First-principles data

Compound; Symmetry; Theory; Result; observed
ScTa5C5; C2/m; DFT-r2SCAN; formation energy -0.8 eV/atom; -
Ag2ZnSnS4; I-42m; DFT-r2SCAN; "density 4.78 g/cm³; energy above competing phases 20 meV/atom; cohesive energy 3.27 eV/atom"; Ag2ZnSnS4 (pirquitasite, I-4): density 4.822 g/cm³ (X-ray density, natural mineral)